At the PBEsol level, polar o-ZrO$_{2}$ with 6.25% of the cations replaced by Er and 1.56% of the O sites left vacant as compensation ((001) film at -2% biaxial strain, one quasi-random Zr30Er2O63 cell) (remark: not checked against measurements) shows a mean strain-clamped static permittivity, electronic plus ionic of 25.1, a static dielectric constant perpendicular to the film plane at constant strain of 28.7, an orientationally averaged ε$_{∞}$ of 5.43, a static k value along the long a-axis at fixed strain of 20.9, a b-axis static k value at fixed strain of 25.6 and a static dielectric constant parallel to the polarization axis c at constant strain of 28.7.

At the HSE06 level, Gd/Nb co-doped tetragonal Hf$_{0.5}$Zr$_{0.5}$O$_{2}$ (P42/nmc) with 12.5% Gd and 12.5% Nb on the cation sites (stress-free, one quasi-random Hf12Zr12Gd4Nb4O64 cell) (remark: the same calculation in r2SCAN+rVV10 missed its lab check; the tetragonal cell is distorted, and is tetragonal only on average) shows a mean strain-clamped static permittivity, electronic plus ionic of 37.3, a lowest eigenvalue of the clamped static dielectric tensor of 23.0, an intermediate principal value of the clamped static dielectric tensor of 42.0 and a highest principal static k value at fixed strain of 46.8.

According to LDA, polar o-Hf$_{0.5}$Zr$_{0.5}$O$_{2}$ with 6.25% of the cations replaced by Ti (stress-free, one quasi-random Hf15Zr15Ti2O64 cell) has a mean strain-clamped static permittivity, electronic plus ionic of 24.6, a static k value along the long a-axis at fixed strain of 21.7, a b-axis static k value at fixed strain of 27.4 and a static dielectric constant parallel to the polarization axis c at constant strain of 24.7.

At the HSE06 level, tetragonal (P42/nmc) ZrO2 with Ba on 6.25% of the cation sites and W on 6.25% of the cation sites (stress-free, one quasi-random Zr28Ba2W2O64 cell) (remark: the same calculation in r2SCAN+rVV10 missed its lab check; the tetragonal cell is distorted, and is tetragonal only on average) shows a mean strain-clamped static permittivity, electronic plus ionic of 38.5, a lowest eigenvalue of the clamped static dielectric tensor of 23.6, an intermediate principal value of the clamped static dielectric tensor of 42.1 and a highest principal static k value at fixed strain of 49.9.

At the LDA level, rutile TiO2 with 1 Be for Ti and 2 F for O in 16 formula units (lowest arrangement found, stress-free, space group P1, the ideal rutile cell's axes a ≤ b, single domain at 0 K and fixed strain) (remark: the same calculation in r2SCAN+rVV10 missed its lab check; the rutile cell is partly reconstructed; the rutile cell can't hold a distortion that may lower it; undoped rutile TiO2 comes out much too soft) shows a mean static relative permittivity of 110, a total (electronic + ionic) dielectric constant along a of 86.4, a total (electronic + ionic) dielectric constant along b of 107 and a c-axis static κ of 136.

According to HSE06, polar orthorhombic (Pca21) Hf0.5Zr0.5O2 with Ge on 6.25% of the cation sites (stress-free, one quasi-random Hf15Zr15Ge2O64 cell) has a mean strain-clamped static permittivity, electronic plus ionic of 25.0, a static k value along the long a-axis at fixed strain of 19.4, a b-axis static k value at fixed strain of 28.1 and a static dielectric constant parallel to the polarization axis c at constant strain of 27.5.

At the LDA level, titanium-doped tetragonal-phase ZrO$_{2}$ (P42/nmc), doping level 12.5% of cation sites (clamped to the polar phase's (111) plane at 0% biaxial strain, in its own lowest orientation, one quasi-random Zr28Ti4O64 cell) (remark: the same calculation in r2SCAN+rVV10 missed its lab check) shows a mean strain-clamped static permittivity, electronic plus ionic of 49.1, a static relative permittivity perpendicular to the film plane, strain held fixed, 4-fold axis inclined about 55° to the normal of 46.8, a lowest eigenvalue of the clamped static dielectric tensor of 21.0, an intermediate principal value of the clamped static dielectric tensor of 60.2 and a highest principal static k value at fixed strain of 66.1.

At the PBEsol level, monoclinic (P21/c) ZrO2 with S on 3.12% of the anion sites (stress-free, Zr32O62S2 cell) shows a mean strain-clamped static permittivity, electronic plus ionic of 22.1, a lowest eigenvalue of the clamped static dielectric tensor of 18.0, an intermediate principal value of the clamped static dielectric tensor of 23.0 and a highest principal static k value at fixed strain of 25.3.

According to PBEsol, t-ZrO$_{2}$:Ca (P42/nmc) with 3.12% Ca on the cation sublattice and 1.56% charge-compensating V_O on the O sublattice (clamped to the polar phase's (111) plane at -2% biaxial strain, in its own lowest orientation, one quasi-random Zr31CaO63 cell) (remark: the same calculation in r2SCAN+rVV10 missed its lab check; functionals disagree widely) has a mean strain-clamped static permittivity, electronic plus ionic of 46.7, a static relative permittivity perpendicular to the film plane, strain held fixed, 4-fold axis inclined about 55° to the normal of 62.6, a lowest eigenvalue of the clamped static dielectric tensor of 21.1, an intermediate principal value of the clamped static dielectric tensor of 40.9 and a highest principal static k value at fixed strain of 78.2.

At the r2SCAN+rVV10 level, monoclinic (P21/c) ZrO2 with Gd on 6.25% of the cation sites and Ta on 6.25% of the cation sites (stress-free, one quasi-random Zr28Gd2Ta2O64 cell) shows a mean strain-clamped static permittivity, electronic plus ionic of 20.4, a lowest eigenvalue of the clamped static dielectric tensor of 16.4, an intermediate principal value of the clamped static dielectric tensor of 21.6 and a highest principal static k value at fixed strain of 23.2.

According to LDA, Y,Ti-codoped polar orthorhombic (Pca2_1) Hf$_{0.5}$Zr$_{0.5}$O$_{2}$ with Y on 12.5% and Ti on 6.25% of the cation sites and compensating vacancies on 3.12% of the O sites (stress-free, one quasi-random Hf13Zr13Y4Ti2O62 cell) (remark: the polar phase is strongly distorted) has a mean strain-clamped static permittivity, electronic plus ionic of 25.1, a static k value along the long a-axis at fixed strain of 21.6, a b-axis static k value at fixed strain of 25.6 and a static dielectric constant parallel to the polarization axis c at constant strain of 28.0.

At the r²SCAN level, the P21/c monoclinic phase of HfO$_{2}$ with Al dopants on 12.5% of cation sites and Nb co-dopants on 12.5% (stress-free, one quasi-random Hf24Al4Nb4O64 cell) shows a mean strain-clamped static permittivity, electronic plus ionic of 19.8, a lowest eigenvalue of the clamped static dielectric tensor of 16.5, an intermediate principal value of the clamped static dielectric tensor of 20.5 and a highest principal static k value at fixed strain of 22.3.

At the r2SCAN+rVV10 with PBEsol's Born charges and ε∞ level, a rutile TiO$_{2}$ supercell (16 formula units) containing 1 interstitial H plus 1 N substituting for O (lowest arrangement found, stress-free, space group Cm, the ideal rutile cell's axes a ≤ b, single domain at 0 K and fixed strain) (remark: this method missed its lab check; the rutile cell can't hold a distortion that may lower it; the cell is polar, so this may be a frozen ferroelectric's response; undoped rutile TiO2 comes out much too soft) shows a mean static relative permittivity of 221, a total (electronic + ionic) dielectric constant along a of 164, a total (electronic + ionic) dielectric constant along b of 192 and a c-axis static κ of 307.

At the PBEsol level, t-Hf$_{0.75}$Zr$_{0.25}$O$_{2}$:Sr (P42/nmc) with 6.25% Sr on the cation sublattice and 3.12% charge-compensating V_O on the O sublattice (stress-free, one quasi-random Hf23Zr7Sr2O62 cell) (remark: the same calculation in r2SCAN+rVV10 missed its lab check; the tetragonal cell is distorted, and is tetragonal only on average; linear only in small fields) shows a mean strain-clamped static permittivity, electronic plus ionic of 31.5, a lowest eigenvalue of the clamped static dielectric tensor of 27.3, an intermediate principal value of the clamped static dielectric tensor of 29.2 and a highest principal static k value at fixed strain of 37.8.

At the LDA level, t-ZrO$_{2}$:La (P42/nmc) with 12.5% La on the cation sublattice and 3.12% charge-compensating V_O on the O sublattice (clamped to the polar phase's (001) plane at -2% biaxial strain, in its own lowest orientation, one quasi-random Zr28La4O62 cell) (remark: the same calculation in r2SCAN+rVV10 missed its lab check) shows a mean strain-clamped static permittivity, electronic plus ionic of 31.4, a static ε$_{r}$ normal to the film (constant strain, C$_{4}$ axis along the film normal) of 25.0, a lowest eigenvalue of the clamped static dielectric tensor of 24.4, an intermediate principal value of the clamped static dielectric tensor of 30.8 and a highest principal static k value at fixed strain of 38.9.

At the PBEsol level, polar o-Hf$_{0.5}$Zr$_{0.5}$O$_{2}$ with 6.25% of the cations replaced by Ni and 3.12% of the O sites left vacant as compensation (stress-free, one quasi-random Hf15Zr15Ni2O62 cell) shows a mean strain-clamped static permittivity, electronic plus ionic of 24.0, a static k value along the long a-axis at fixed strain of 20.9, a b-axis static k value at fixed strain of 25.2 and a static dielectric constant parallel to the polarization axis c at constant strain of 26.0.

According to LDA, perovskite BaTiO$_{3}$ with 4 Ba replaced by Ca in a supercell of 8 formula units (one quasi-random cell, stress-free, space group Pmm2, pseudocubic axes a ≤ b ≤ c, single domain at 0 K and fixed strain) (remark: the same calculation in r2SCAN+rVV10 missed its lab check; the perovskite cell's tilts and polarity may come from its cation order; a very soft mode makes the permittivity uncertain along one axis; the cell is polar, so this may be a frozen ferroelectric's response) has a mean static relative permittivity of 154, a total (electronic + ionic) dielectric constant along a of 122, a total (electronic + ionic) dielectric constant along b of 310 and a c-axis static κ of 31.0.

At the LDA level, polar orthorhombic (Pca21) HfO2 with Y on 12.5% of the cation sites and compensating vacancies on 3.12% of the O sites, with the dopants clustered on neighbouring sites (stress-free, Hf28Y4O62 cell) shows a mean strain-clamped static permittivity, electronic plus ionic of 23.2, a static k value along the long a-axis at fixed strain of 20.5, a b-axis static k value at fixed strain of 23.8 and a static dielectric constant parallel to the polarization axis c at constant strain of 25.3.

According to LDA, polar o-Hf$_{0.5}$Zr$_{0.5}$O$_{2}$ with 6.25% of the cations replaced by La and 1.56% of the O sites left vacant as compensation ((111) film at -3% biaxial strain, one quasi-random Hf15Zr15La2O63 cell) (remark: not checked against measurements) has a mean strain-clamped static permittivity, electronic plus ionic of 26.7, a static dielectric constant perpendicular to the film plane at constant strain of 27.9, an orientationally averaged ε$_{∞}$ of 5.29, a static k value along the long a-axis at fixed strain of 20.8, a b-axis static k value at fixed strain of 25.0 and a static dielectric constant parallel to the polarization axis c at constant strain of 34.4.

At the PBEsol level, monoclinic (P21/c) ZrO2 with Dy on 18.8% of the cation sites and compensating vacancies on 4.69% of the O sites (stress-free, one quasi-random Zr26Dy6O61 cell) shows a mean strain-clamped static permittivity, electronic plus ionic of 19.7, a lowest eigenvalue of the clamped static dielectric tensor of 17.4, an intermediate principal value of the clamped static dielectric tensor of 20.2 and a highest principal static k value at fixed strain of 21.5.

At the PBEsol level, perovskite-type LaAlO$_{3}$ ((110) film at +2% biaxial strain, space group C2/c, pseudocubic axes a ≤ b, single domain at 0 K and fixed strain) (remark: not checked against measurements) shows a mean static relative permittivity of 29.6, an out-of-plane static dielectric constant of 27.5, a total (electronic + ionic) dielectric constant along a of 28.1, a total (electronic + ionic) dielectric constant along b of 28.1 and a c-axis static κ of 32.6.

According to PBEsol, La,Si-codoped polar orthorhombic (Pca2_1) ZrO$_{2}$ with La on 6.25% and Si on 3.12% of the cation sites and compensating vacancies on 1.56% of the O sites (stress-free, one quasi-random Zr29La2SiO63 cell) (remark: the cell is held, and may deform if free) has a mean strain-clamped static permittivity, electronic plus ionic of 32.5, a static k value along the long a-axis at fixed strain of 28.6, a b-axis static k value at fixed strain of 32.2 and a static dielectric constant parallel to the polarization axis c at constant strain of 36.6.

At the r2SCAN+rVV10 level, polar orthorhombic (Pca21) ZrO2 with La on 6.25% of the cation sites and compensating vacancies on 1.56% of the O sites (stress-free, one quasi-random Zr30La2O63 cell) shows a mean strain-clamped static permittivity, electronic plus ionic of 26.2, a static k value along the long a-axis at fixed strain of 22.4, a b-axis static k value at fixed strain of 27.2 and a static dielectric constant parallel to the polarization axis c at constant strain of 29.0.

At the r²SCAN level, polar o-ZrO$_{2}$ with 6.25% of the cations replaced by Nd and 1.56% of the O sites left vacant as compensation ((111) film at 0% biaxial strain, one quasi-random Zr30Nd2O63 cell) (remark: not checked against measurements) shows a mean strain-clamped static permittivity, electronic plus ionic of 26.8, a static dielectric constant perpendicular to the film plane at constant strain of 26.7, an orientationally averaged ε$_{∞}$ of 4.98, a static k value along the long a-axis at fixed strain of 22.3, a b-axis static k value at fixed strain of 28.3 and a static dielectric constant parallel to the polarization axis c at constant strain of 29.7.

At the r2SCAN+rVV10 level, Al-doped, O-deficient Pca2_1 Hf$_{0.5}$Zr$_{0.5}$O$_{2}$ with Al on 6.25% of cation sites and O vacancies on 1.56% (charge-compensating) plus 1.56% (uncompensated) of the O sites (stress-free, one quasi-random Hf15Zr15Al2O62 cell) (remark: not checked against measurements) shows a mean strain-clamped static permittivity, electronic plus ionic of 24.5, an orientationally averaged ε$_{∞}$ of 4.99, a static k value along the long a-axis at fixed strain of 20.6, a b-axis static k value at fixed strain of 25.0 and a static dielectric constant parallel to the polarization axis c at constant strain of 27.7.

According to r²SCAN, Ba-doped monoclinic Hf$_{0.5}$Zr$_{0.5}$O$_{2}$ (P21/c) with Ba on 9.38% of cation sites and charge-compensating vacancies on 4.69% of O sites (stress-free, one quasi-random Zr15Hf14Ba3O61 cell) has a mean strain-clamped static permittivity, electronic plus ionic of 20.4, a lowest eigenvalue of the clamped static dielectric tensor of 17.2, an intermediate principal value of the clamped static dielectric tensor of 21.6 and a highest principal static k value at fixed strain of 22.4.

At the r2SCAN+rVV10 with PBEsol's Born charges and ε∞ level, perovskite-type BaSnO$_{3}$ ((110) film at -2% biaxial strain, space group Cmmm, pseudocubic axes a ≤ b, single domain at 0 K and fixed strain) (remark: not checked against measurements; functionals give different space groups) shows a mean static relative permittivity of 17.1, an out-of-plane static dielectric constant of 18.9, a total (electronic + ionic) dielectric constant along a of 17.8, a total (electronic + ionic) dielectric constant along b of 17.9 and a c-axis static κ of 15.6.

According to HSE06, layer-ordered Ge-doped m-ZrO$_{2}$ (P21/c, 12.5% of cations, consecutive cation planes filled in turn normal to the polar phase's a direction) (stress-free, Zr28Ge4O64 cell) has a mean strain-clamped static permittivity, electronic plus ionic of 19.8, a lowest eigenvalue of the clamped static dielectric tensor of 16.7, an intermediate principal value of the clamped static dielectric tensor of 20.5 and a highest principal static k value at fixed strain of 22.1.

According to LDA, rutile-type TiO$_{2}$ with 2 substitutional Al on the Ti sublattice and 1 vacancy on the O sublattice per 16-formula-unit cell (lowest arrangement found, (100) film at -1% biaxial strain, space group Cm, the ideal rutile cell's axes, single domain at 0 K and fixed strain) (remark: the same calculation in r2SCAN+rVV10 missed its lab check; the rutile cell can't hold a distortion that may lower it; undoped rutile TiO2 comes out much too soft) has a mean static relative permittivity of 120, an out-of-plane static dielectric constant of 75.6, a total (electronic + ionic) dielectric constant along a of 75.9, a total (electronic + ionic) dielectric constant along b of 66.7 and a c-axis static κ of 218.

At the r²SCAN level, tetragonal (P42/nmc) ZrO2 with Ge on 3.12% of the cation sites and Ti on 3.12% of the cation sites (stress-free, one quasi-random Zr30GeTiO64 cell) (remark: the same calculation in r2SCAN+rVV10 missed its lab check; the cell is held, and may deform if free) shows a mean strain-clamped static permittivity, electronic plus ionic of 50.2, a lowest eigenvalue of the clamped static dielectric tensor of 18.8, an intermediate principal value of the clamped static dielectric tensor of 64.7 and a highest principal static k value at fixed strain of 67.2.

According to LDA, anatase TiO$_{2}$ co-doped with 1 Al on Ti and 1 F on O sites per 16 formula units (lowest arrangement found, stress-free, space group Pm, the ideal anatase cell's axes a ≤ b, single domain at 0 K and fixed strain) (remark: the same calculation in r2SCAN+rVV10 missed its lab check) has a mean static relative permittivity of 39.0, a total (electronic + ionic) dielectric constant along a of 45.8, a total (electronic + ionic) dielectric constant along b of 46.7 and a c-axis static κ of 24.6.

At the HSE06 level, polar o-Hf$_{0.5}$Zr$_{0.5}$O$_{2}$ with 18.8% of the cations replaced by Dy and 4.69% of the O sites left vacant as compensation (stress-free, one quasi-random Hf13Zr13Dy6O61 cell) (remark: the polar phase is strongly distorted; a more distorted form of the stress-free polar phase is lower) shows a mean strain-clamped static permittivity, electronic plus ionic of 24.3, a static k value along the long a-axis at fixed strain of 21.0, a b-axis static k value at fixed strain of 23.6 and a static dielectric constant parallel to the polarization axis c at constant strain of 28.3.